Computed values

In1 N2 Y1 (P4/nmm, No. 129), (001)-plane biaxial strain: +1.5%
functional: DFT (r2SCAN)
minimum optical phonon frequency ω_min at the Γ point (imaginary modes negative): 66.17 cm-1

C3 Ga3 Sc1 (P-6m2, No. 187)
functional: DFT (LDA)
minimum optical phonon frequency ω_min at the Γ point (imaginary modes negative): 54.04 cm-1

HgTiPt2 (Fm-3m)
functional: DFT-PBEsol
minimum optical phonon frequency ω_min at the Γ point (imaginary modes negative): 74.29 cm-1

AgAl (P-6m2), +2.4% biaxial strain in the (0001) plane, other dimensions held
functional: DFT-PBE
minimum optical phonon frequency ω_min at the Γ point (imaginary modes negative): 119.5 cm-1

Ca1 Cd1 O2 (P4/mmm, No. 123), +3.6% equibiaxial strain in (001), other strain components zero
functional: DFT-PBE
minimum optical phonon frequency ω_min at the Γ point (imaginary modes negative): 102.8 cm-1

SnSb (P4/mmm)
functional: DFT-PBE
minimum optical phonon frequency ω_min at the Γ point (imaginary modes negative): 21.32 cm-1

In2AsSb (P3m1), at 1.5 GPa
functional: PET-OMAD-S (machine-learned potential)
minimum optical phonon frequency ω_min at the Γ point (imaginary modes negative): 32.12 cm-1

NiAs-type molybdenum mononitride (P63/mmc, No. 194), under uniaxial strain of -4.5% in the [1-100] direction
functional: DFT-PBE
minimum optical phonon frequency ω_min at the Γ point (imaginary modes negative): 138.1 cm-1

SiGe (P3m1), +1.6% biaxial strain in the (0001) plane
functional: optB88-vdW
minimum optical phonon frequency ω_min at the Γ point (imaginary modes negative): 55.72 cm-1

Cu2 Ga1 O4 Sc1 (P-3m1, No. 164), (0001)-plane biaxial strain: -3%
functional: DFT-PBE
minimum optical phonon frequency ω_min at the Γ point (imaginary modes negative): 53.56 cm-1

O3-sodium chromite (R-3m, No. 166)
functional: DFT-PBEsol
remark: not the ground state
minimum optical phonon frequency ω_min at the Γ point (imaginary modes negative): 187.4 cm-1

carbon, 2D sheet, uniaxial ΔL/L_0 = +2% along the in-plane direction orthogonal to a shortest lattice vector
functional: AM05
minimum optical phonon frequency ω_min at the Γ point (imaginary modes negative): 878.3 cm-1

Ag3CuI4 (R-3m)
functional: DFT-PBE
minimum optical phonon frequency ω_min at the Γ point (imaginary modes negative): -39.15 cm-1

S4 Ta1 Ti1 (P-3m1, No. 164)
functional: rev-vdW-DF2
minimum optical phonon frequency ω_min at the Γ point (imaginary modes negative): 36.19 cm-1

rock-salt rubidium fluoride, -3% equibiaxial strain in (110), other strain components zero
functional: PET-MAD-S 1.6 (machine-learned potential)
minimum optical phonon frequency ω_min at the Γ point (imaginary modes negative): 177.3 cm-1

wurtzite magnesium selenide
functional: PBE+D3(BJ)
minimum optical phonon frequency ω_min at the Γ point (imaginary modes negative): 52.77 cm-1
mean high-frequency relative permittivity: 4.633
static refractive index n(0) averaged over directions: 2.153
linear birefringence (e-ray index minus o-ray index): 0.029
observed: MgSe (phase not stated): refractive index = 2.42 (at 589 nm); MgSe (rock-salt, Fm-3m): electronic permittivity = 5.95

ordered GaSe0.5S0.5, 2D sheet
functional: MACE-MPA-0 (machine-learned potential)
minimum optical phonon frequency ω_min at the Γ point (imaginary modes negative): 65.19 cm-1

ordered GeSe0.5Te0.5 (P4/mmm, No. 123), under 1.5 GPa
functional: AM05
minimum optical phonon frequency ω_min at the Γ point (imaginary modes negative): -97.96 cm-1

Pt1 Si1 Ti1 (Pnma, No. 62), (010)-plane biaxial strain: -2%
functional: DFT-PBEsol
minimum optical phonon frequency ω_min at the Γ point (imaginary modes negative): 78.14 cm-1

ordered Ge0.25Si0.75 (P3m1, No. 156), under uniaxial strain of +1.6% in the [0001] direction
functional: DFT-PBE
minimum optical phonon frequency ω_min at the Γ point (imaginary modes negative): 91.49 cm-1

lonsdaleite-type tin
functional: PBE+D3(BJ)
minimum optical phonon frequency ω_min at the Γ point (imaginary modes negative): 24.75 cm-1

Co1 Fe1 Ni1 Ti1 (P4mm, No. 99)
functional: SevenNet-0 (machine-learned potential)
minimum optical phonon frequency ω_min at the Γ point (imaginary modes negative): 168.6 cm-1

ordered In0.5Ga0.5S (P63mc, No. 186)
functional: optB88-vdW
minimum optical phonon frequency ω_min at the Γ point (imaginary modes negative): -84.88 cm-1

Ge1 Pd1 Ta1 (P4/nmm, No. 129)
functional: PET-MAD-S 1.6 (machine-learned potential)
minimum optical phonon frequency ω_min at the Γ point (imaginary modes negative): 87.77 cm-1

TiSi2C3 (I-4m2), +2% biaxial strain in the (001) plane, other dimensions held
functional: DFT-PBE
minimum optical phonon frequency ω_min at the Γ point (imaginary modes negative): 219.4 cm-1

Ge2 Nb1 Si2 Ti3 (Pmmm, No. 47)
functional: PET-OMAD-S (machine-learned potential)
minimum optical phonon frequency ω_min at the Γ point (imaginary modes negative): -41.67 cm-1

Hf1 Nb3 S8 (I-42m, No. 121)
functional: GFN1-xTB (tight binding)
minimum optical phonon frequency ω_min at the Γ point (imaginary modes negative): 35.90 cm-1

fluorite-type cobalt disilicide, (001)-plane biaxial strain: +0.8%
functional: DFT-PBEsol
minimum optical phonon frequency ω_min at the Γ point (imaginary modes negative): 330.1 cm-1

Sr2HfPbO6 (I4/m)
functional: DFT (LDA)
minimum optical phonon frequency ω_min at the Γ point (imaginary modes negative): -107.6 cm-1

TiGeC2 (P63mc), +1.6% biaxial strain in the (0001) plane
functional: DFT-PBEsol
minimum optical phonon frequency ω_min at the Γ point (imaginary modes negative): 84.48 cm-1

beta-LiAl (Fd-3m), +1.5% biaxial strain in the (001) plane
functional: DFT-PBE
minimum optical phonon frequency ω_min at the Γ point (imaginary modes negative): 255.7 cm-1

InGa3TeSe3 (P3m1), +2% uniaxial strain along [11-20]
functional: PET-OMat-S+D3(BJ) (machine-learned potential)
minimum optical phonon frequency ω_min at the Γ point (imaginary modes negative): 16.20 cm-1